Calculated properties

Compound; Space group; Case; Theory; Remark; Result
3C-SiC; F-43m, no. 216; Y dopant on a Si site, charge-neutral paramagnetic centers with 1 unpaired electron, N_def = 1×10^20 cm^-3; HSE06 (partly with r2SCAN force constants) + T-matrix and Boltzmann transport; "the same calculation in r2SCAN missed its lab check; leaves out scattering by the defect's spin or reorientation; from a small supercell, whose images affect the defect strongly"; "mean phonon-defect scattering rate from the force-constant change alone (2 THz) 0.76 ns⁻¹; mean phonon-defect scattering rate from the force-constant change alone (3 THz) 5.3 ns⁻¹; mean phonon-defect scattering rate from the force-constant change alone (4 THz) 35 ns⁻¹; mean phonon-defect scattering rate from the force-constant change alone (6 THz) 240 ns⁻¹; mean phonon-defect scattering rate from the force-constant change alone (8 THz) 140 ns⁻¹; mean phonon-defect scattering rate from the force-constant change alone (12 THz) 56 ns⁻¹"
the aqueous cleavage of the Ge-O bond of Ge(OGeH3)(OH)2-OGeH3 (a cluster model of GeO2) by H3PO4; -; 3 further explicit waters, etchant at 1 mol/L, associative path; r2SCAN-D4/SMD//B3LYP-D4; this method missed its lab check; "Gibbs energy of the reactant complex relative to the separated reactants (25 °C) -3.4 kJ/mol; Gibbs energy of the first intermediate relative to the separated reactants (adduct, 25 °C) 17.0 kJ/mol; Gibbs energy of the second intermediate relative to the separated reactants (adduct, 25 °C) 11.6 kJ/mol; Gibbs energy of the second transition state relative to the separated reactants (Ge-O breaks, 25 °C) 23.9 kJ/mol; Gibbs energy of the product complex relative to the separated reactants (25 °C) 0.0 kJ/mol"
missing O atom near the interface of La-doped HfO2/SiO2 on an Si(001) substrate; -; 1.8 Å into the amorphous HfO2 from interface 2, the first interface of SiO2 with HfO2, total charge 0, reaction: among the atoms of the O vacancy + H2, a step that breaks La-H, Hf-H and Hf-H and forms La-H, Hf-H and Hf-H; RPBE; "one path at one site in one model; not checked against measurements"; "energy of the initial state relative to the neutral site alone and H2 in the gas -0.93 eV; energy of the final state relative to the neutral site alone and H2 in the gas -0.93 eV"
freestanding Hf0.5Zr0.5O2 membrane with (-111) faces and 3 cation layers, derived from the monoclinic P21/c polymorph; -; alternating Hf and Zr planes, 4 O per surface per 44 Å² cell replaced by 2 F each; one-shot HSE06 on r2SCAN+rVV10 orbitals and geometries; "not checked against measurements; the k-mesh can miss a band edge"; "electron affinity (from the bulk band edge, face with the higher vacuum level) 4.87 eV; electron affinity (from the bulk band edge, face with the lower vacuum level) 4.83 eV"
wurtzite ZnO; P63mc; Li on Zn's site next to S on O's site, charge 0, spin 1/2, about Cs symmetry, nucleus: O with 1 Li at 1.88 Å and 3 Zn at 1.94 to 1.95 Å, 3.17 Å from the atom with the most spin; DD-PBE0 on HSE06 geometries; this charge is never the stable one; "isotropic ¹⁷O hyperfine coupling a -11.9 MHz; axial ¹⁷O hyperfine coupling b (A∥ = a + 2b) -10.9 MHz; quadrupole coupling eQVzz/h of ¹⁷O 2.71 MHz; net spin on the atom (in its Voronoi cell) 0.064 electrons"
amorphous mixed oxide of indium, gallium and zinc in the atomic proportions 3:1:1; -; O atom (neighbours In at 2.14 Å (which has 5 O), In at 2.32 Å (6 O), In at 2.34 Å (6 O), In at 2.41 Å (6 O)), melt-quench model no. 6, without defects, 1 eV smearing, energy calibration from the experimental ZnO peak position; r2SCAN with half a core hole; "such values missed their lab check; a learned potential made the glass"; "onset of the O K-edge absorption (where the cross-section reaches 0.25 Mb) 530.74 eV; centroid of the O K-edge absorption (over 528 to 548 eV) 537.85 eV; peak energy of the O K-edge absorption (1st of 2 peaks) 533.4 eV; peak energy of the O K-edge absorption (2nd of 2 peaks) 538.5 eV"
an N vacancy near the interface of Si3N4 on GaN(1-100); -; 0.5 Å into the GaN from interface 2, at a site bonded to 3 Ga + 1 Si; DFT-r2SCAN; "one site in one model; a metastable level in HSE06; includes a wider rearrangement of the stack; involves a charge at which the stack's own anions bond to each other; not converged with the cell's size; the same calculation in HSE06 missed its lab check"; transition level above valence band of GaN (+3/+2) 1.16 eV
SiH3 adsorbed on Si-terminated Mo3Si(110) precovered with 3.7 PF3 per nm²; -; 1.35 nm² cell; optB88-vdW//rev-vdW-DF2; the same calculation in rev-vdW-DF2 missed its lab check on clean surfaces; "formation energy (against SiH4(g) and H2(g)) -0.55 eV; change in adsorption energy from the clean surface (positive if weaker) 0.44 eV"
gaseous Si(OMe)3(OiPr); -; name: isopropoxytrimethoxysilane; binary-encounter-Bethe (BEB) theory on G0W0 levels//ωB97X-D3(BJ); not checked against measurements; electron energy at the peak of the ionization cross section 81 eV
O diffusion along the Σ9 (114)[1-10] symmetric tilt grain boundary in fcc Cu; -; -; DFT-r2SCAN; this method missed its lab check; "migration barrier of the interstitial O (along [1-10]) 0.48 eV; migration barrier of the interstitial O (along [22-1]) 1.11 eV"
TaAs; I41md, no. 109; unsupported (001) film with a thickness of 1.17 nm, made, asymmetric slab of 8 atomic layers, Ta-terminated top surface with an ordered H adlayer at 8.4 atoms/nm², T = 300 K, transport along the lower-conductance in-plane <100> direction, projected onto atomic spheres; DFT-r2SCAN; -; "share of the ballistic conductance (layer 6 from the top, As) 2.8 %; share of the ballistic conductance (layer 7 from the top, Ta) 11.9 %; share of the ballistic conductance (layer 8 from the top, As) 11.2 %"
wurtzite GaN; P63mc; Cd on Ga's site next to P on N's site, charge 0, spin 1/2, about Cs symmetry, nucleus: Ga with 3 N at 1.92 to 1.94 Å and 1 P at 2.22 Å, 2.22 Å from the atom with the most spin, mean of 2 alike; r2SCAN on HSE06 geometries; "the isotropic part lacks core polarization; in a test radical the isotropic part was over 25% off the all-electron value"; "isotropic ⁶⁹Ga hyperfine coupling a -53.2 MHz; axial ⁶⁹Ga hyperfine coupling b (A∥ = a + 2b) 1.04 MHz"
w-AlN; -; Zn dopant on an Al site next to a missing Al atom, N↑ − N↓ equivalent to 3 μB at q = -1 and 2 μB at q = -2; DFT-HSE06; "the spin is unsure; the pair isn't bound at some charges"; "transition level above valence band (-1/-2) 2.27 eV; transition level below conduction band (-1/-2) 3.32 eV"
zinc blende GaN doped with 8.33% Fe on the cation sites; -; fully relaxed, single Ga44Fe4N48 SQS; DFT-r2SCAN; "not checked against measurements; an electronic state is unsure"; energy relative to the wurtzite phase 15.4 meV per formula unit
α-cristobalite SiO2(101) surface with 4.9 single silanol groups per nm²; -; "C atom (in C2H6O3P; bonded to 3 H and O; one of 2 alike) of the adsorbed product of the step O-H* + PO(OMe)3 → O-PO(OMe)2* + MeOH, adsorption density 0.61 nm⁻²"; PBEsol ΔSCF on r2SCAN+rVV10 geometries; "its lab check passed, but had no case like this; the product may have lower forms"; core-level C 1s binding energy (from the vacuum level of the adsorbate-free surface, calibrated to one measured line) 292.46 eV
Tl-doped 4H-SiC (P6₃mc, 1.3×10²¹ cm⁻³, 2.78% of C sites substituted); -; periodic supercell, dopant charge state q = 0, h site next to 4 Si, undoped r2SCAN cell parameters, site point group 3m, SOC not included; LAK on r2SCAN geometries; "not checked against measurements; another form is close in energy, and other methods may prefer it"; "computed mean energy of the lowest majority-spin impurity band in the gap (above the valence band edge) 1.23 eV; computed bottom of the lowest majority-spin impurity band in the gap (above the valence band edge) 1.03 eV; computed top of the lowest majority-spin impurity band in the gap (above the valence band edge) 1.35 eV; filling of the lowest majority-spin impurity band in the gap 100 %; share on Tl of the lowest majority-spin impurity band in the gap 33 %; share on Tl's neighbors of the lowest majority-spin impurity band in the gap 28 %"
amorphous mixed oxide of indium, gallium and zinc in the atomic proportions 1:4:1; -; "O atom (bonded to 2 Ga and 1 Zn; to 2 Ga and 2 Zn without the defect; 2.75 Å from the defect) at an O vacancy holding two H (charge +2; as one H on metal and a hydroxyl; the missing O was bonded to 1 In, 1 Ga and 2 Zn; nearest metals Zn at 1.9 Å, Zn at 2.0 Å, Ga at 2.2 Å, In at 2.4 Å and Ga at 3.5 Å)"; DFT-r2SCAN; "such values missed their lab check; a learned potential made the glass; the structure isn't a minimum in HSE06"; "quadrupole coupling C_Q of ¹⁷O 4.72 MHz; field-gradient asymmetry η 0.60"
O vacancy occupied by a single H atom in amorphous Ga-Sn-Zn-O (Ga:Sn:Zn = 1:2:4); -; average over sites; HSE06 + transition-state theory with r2SCAN prefactors; "a learned potential made the glass; not checked against measurements"; "log10 of the lowest-barrier hop's rate per second (charge +1, H moves among the metals, at 100 °C) -7.5; log10 of the lowest-barrier hop's rate per second (charge +1, H moves among the metals, at 250 °C) -1.5; log10 of the lowest-barrier hop's rate per second (charge +1, H moves among the metals, at 400 °C) 1.7"
Si-Si oxidation in Si(SiH3)2F-SiH3 (Si cluster model) by aqueous H2O2 + HF; -; stepwise oxidation by 1 molar preassociated etchant with 3 added explicit waters; LC-ωPBE-D3(BJ)/SMD//B3LYP-D4; "this method missed its lab check; the change with temperature is unreliable"; log10 of the Eyring rate per bond in s⁻¹ (80 °C, 1 mol/L of preassociated etchant) -4.4
amorphous mixed oxide of indium, gallium and zinc in the atomic proportions 1:3:6; -; Zn atom (bonded to 4 O at 1.93 to 2.00 Å), no defects, quench #5; r2SCAN with semicore states; "such values missed their lab check; a learned potential made the glass"; quadrupole coupling C_Q of ⁶⁷Zn 20.0 MHz
otherwise uncovered (11-20) surface of InN; -; "reaction NH3(g) + H* → NH2* + H2(g) (exchange with a surface group; the molecule's H atom bonds to the surface group's H atom, and the rest of the molecule stays on the surface) at a surface In atom, surface cell area 1.40 nm²"; r2SCAN+rVV10; -; "zero-point correction to the adsorption energy before reaction 0.12 eV; zero-point correction to the reaction energy (from the separated reactants to the separated products) -0.15 eV"
HfO2(-111) (monoclinic), bare then modified, O ⟶ 2 Cl at 0.8 nm⁻²; -; recoil ejection of Hf from the surface, Hf given momentum along the outward surface normal, 5 Hf-O and 2 Hf-Cl bonds to the rest of the surface, Δz = 1.77 Å below the highest atom, 1.31 nm² cell, 0 K; HSE06 on r2SCAN geometries; not checked against measurements; frozen-atom removal energy (to take neutral Hf far away with every atom frozen) 24.84 eV
amorphous indium zinc oxide with an atomic In:Zn ratio of 1:5; -; "O atom (bonded to 4 Zn; 3.79 Å from the defect) at interstitial H (charge +1; as a hydroxyl; nearest metals Zn at 2.3 Å, Zn at 2.4 Å, Zn at 2.8 Å, Zn at 2.8 Å and Zn at 2.8 Å)"; DFT-r2SCAN; "not checked against measurements; a learned potential made the glass; without the cell's charged background, about 0.2 eV higher per unit of positive charge; with the core hole its sign may differ"; "initial-state O 1s binding-energy shift (relative to its element's mean in the defect-free film) 0.07 eV; initial-state O 1s binding-energy shift (relative to the same atom without the defect) 0.03 eV"
reaction Mo(PhEt)2* → Mo(PhEt)* + PhEt* on Mo(110) precovered with 4.6 H per nm²; -; 1.75 nm² cell, PhEt: ethylbenzene; r2SCAN+rVV10//rev-vdW-DF2; "the same calculation in rev-vdW-DF2 missed its lab check on clean surfaces' barriers; the path may rise further; only an estimate, as no saddle converged"; activation barrier from the adsorbed reactant 1.23 eV
wurtzite-structure GaN containing 8.33 at.% beryllium and 8.33 at.% titanium relative to total cations; -; zero stress, single Ga40Be4Ti4N48 SQS, homogeneous polarization switching via the nonpolar h-BN-like phase; r2SCAN+rVV10; -; "volume per cation site (at the transition state) 21.80 Å³; c/a ratio (at the transition state) 1.439; computed band gap (at the transition state) 1.87 eV"
amorphous Ga-Zn oxide (Ga:Zn = 1:2); -; "Ga atom (neighbours O at 1.81, 1.84, 1.89 and 1.96 Å; nearest metal Zn at 2.78 Å; 2.93 Å from the defect) at interstitial H (charge +1; as a hydroxyl; nearest metals Ga at 2.4 Å, Zn at 2.5 Å, Zn at 2.6 Å, Zn at 2.8 Å and Ga at 2.9 Å)"; HSE06 on r2SCAN geometries; "such values missed their lab check; a learned potential made the glass; includes a lasting rearrangement of the glass"; "quadrupole coupling C_Q of ⁷¹Ga 37.8 MHz; field-gradient asymmetry η 0.21"
Si(111) with adsorbed H covering the rest of the surface; -; band of the Si-H stretch of SiH bonded to three Si (2 modes per cell) beside the reacting site before the step SiHCl3(g) → SiHCl2* + Cl* (at two neighbouring top atoms (bare Si and bare Si)), 1.2 nm² supercell; r2SCAN+rVV10; -; "mean length of the stretching bonds 1.495 Å; Cartesian force constant between the bond's two atoms (along the bond) 15.9 eV/Å²"
dissociation of adsorbed AlH(CH3)2 into adsorbed AlH(CH3) and CH3 on the Al/Rh-terminated RhAl(110) surface bearing 5.9 Cl atoms per nm²; -; 1.01 nm² surface supercell; r2SCAN+rVV10//rev-vdW-DF2; "this method puts whole depositions too far uphill; a bond is so stretched that an adsorbate may be little more than its pieces; the layer rearranges into a higher form than its reference, and a lower one may exist; it may split as it lands"; reaction energy (each species adsorbed separately) -0.01 eV
gaseous GeO(OH)2; -; name: dihydroxooxogermanium; G0W0@ωB97X-D3(BJ)//ωB97X-D3(BJ); -; "binding energy of occupied level 1 (counted from the highest, with levels of like energy grouped) 11.0 eV; binding energy of occupied level 2 (counted from the highest, with levels of like energy grouped) 12.7 eV; binding energy of occupied level 3 (counted from the highest, with levels of like energy grouped) 13.2 eV; binding energy of occupied level 4 (counted from the highest, with levels of like energy grouped) 14.3 eV; binding energy of occupied level 5 (counted from the highest, with levels of like energy grouped) 14.7 eV; binding energy of occupied level 6 (counted from the highest, with levels of like energy grouped) 15.9 eV"
cuprite (Cu2O); -; N dopant on an O site next to a N dopant on an O site, most stable geometry for each charge state; DFT-HSE06; "the spin is unsure; not checked against measurements"; "relaxation volume (charge +1, Fermi level at the valence band top) -3.2 Å³; relaxation volume (charge +1, Fermi level at the conduction band bottom) 0.6 Å³"
reaction Rh(MeCp)(chd)* → Rh(MeCp)* + chd* on Rh(211) precovered with 1.7 (MeCp) per nm²; -; 1.78 nm² cell, chd: 1,3-cyclohexadiene; rev-vdW-DF2; "the layer has a lower arrangement that the search missed; DFT didn't follow the whole path"; "Rh-C distance in the transition state (breaking bond) 3.35 Å; magnitude of the transition state's imaginary frequency (rigid slab) 38 cm-1; net Bader charge on the adsorbate in the transition state -0.40 e; zero-point correction to the forward barrier -0.09 eV"
8-formula-unit BaZrO3 perovskite supercell with 1 Ce substituted for Zr; -; space group R-3, zero stress, pseudocubic axes with a ≤ b ≤ c; DFT (LDA); the same calculation in PBEsol on the r2SCAN+rVV10 structure missed its lab check; "optical permittivity along a 5.02; optical permittivity along b 5.02; optical permittivity along c 5.02"